DFT results

[mBEEF] Sc₃CoGa (P6₃/mmc) (remark: doubtful: it includes the strain energy of another functional's geometry): formation energy = -0.31 eV atom⁻¹
[PBEsol+U] Cs₂CeCl₆ (cesium hexachlorocerate(IV)) (Fm3̄m): shear sound speed (polycrystalline) = 1.198 km/s, Debye characteristic temperature from elastic data = 124.6 K
[DFT (LDA)] Ba2RuHgN (P4/mmm): density of states N(E) averaged over approximately EF ± 0.2 eV = 0.495 states/eV per atom
[DFT-HSE06] GaAl₃SbAs₃ (P3m1): calculated minimum direct band gap = 0.713 eV
[rSCAN] CsAu₂Br₃ (Cmcm): mh* (harmonic average over directions) = 0.930 m_e
[DD-RSH-CAM] Rb2InGaAs2O (Cm): calculated Eg = 1.83 eV
[DFT-PBEsol] hexagonal SrNiO3 (P63/mmc), -3% uniaxial strain along [1-100]: calculated Eg = 0.99 eV
[DFT-PBEsol] Rb₂CaMgSb₂ (P4̄m2) (remark: doubtful): static dielectric constant ε0 = 11.9
[DFT-r2SCAN] In₄BNP₄ (R3m): cell volume per atom = 20.7 Å3/atom
[DFT-r2SCAN] CuIrAl10 (Pmmm), +6.75% shear strain between [010] and [001]: average distance from each atom to its closest neighbor = 2.657 Å, minimum first-shell distance around Cu = 2.543 Å, distance from copper to the furthest atom in its first coordination sphere = 2.843 Å
[DFT-r2SCAN] Cd₃Zn₂Se₂Te₃ (R3m), +4.5% shear strain between [1-100] and [0001]: calculated Eg = 0.79 eV
[DFT-r2SCAN] Ba3P2O2S6 (P-3m1): a = 6.877 Å, lattice constant c = 7.829 Å, theoretical density = 3.616 g/cm^3, average distance from each atom to its closest neighbor = 2.055 Å
[MACE-MPA-0 (machine-learned potential)] KVSe₂ (P6₃/mmc), on the lattice of KNbSe2: isotropic shear modulus μ (Hill approximation) = 26.01 GPa, E_VRH = 65.37 GPa, C11 = 78.83 GPa, C12 = 29.76 GPa, C13 = 21.66 GPa, C33 = 99.49 GPa
[GLLB-SC] CaGe2Te3 (Immm) (remark: doubtful): me* = 0.13 m_e
[DFT-PBEsol] MgNi₄Sb₂ (R3̄m): density of states N(E) averaged over approximately EF ± 0.2 eV = 0.645 states/eV per atom
[HSE06+D3] C₁₄H₁₂Br₄ (P1̄): calculated Eg = 3.39 eV
[AM05] NaAuO2 (Cmcm): me* = 0.79 m_e
[DFT-r2SCAN] CdZn4O5 (Immm), +4.5% uniaxial strain along [010]: E_strained − E_unstrained = 7.719 meV per atom, axial stress under uniaxial loading (tensile positive) = 5.056 GPa
[RPA@r²SCAN] GeSnO₃ (Pm3̄m): formation energy = -1.11 eV atom⁻¹
[DFT-r2SCAN] TiCoSi (Pnma), +2% uniaxial strain along [100] (remark: doubtful: two programs disagree under PBEsol): extinction coefficient at 589 nm = 3.313
[r²SCAN+rVV10] Ge₃Sn₂C₃ (P6̄m2): formation energy = 1.75 eV atom⁻¹
[DFT-HSE06] TiV2Fe (Immm): softest optical mode frequency at q = 0 (negative if unstable) = 194.1 cm^-1
[PBEsol+DMFT] HfTi2Cr2N5 (R3m), +1.6% biaxial strain in the (0001) plane: maximum long-time d-shell magnetic moment in the paramagnetic phase = 2.662 Bohr magnetons, maximum instantaneous local moment of a d shell = 2.945 Bohr magnetons
[DFT-r2SCAN] AlTaNb₂W₄ (C2/m): formation energy = -0.05 eV atom⁻¹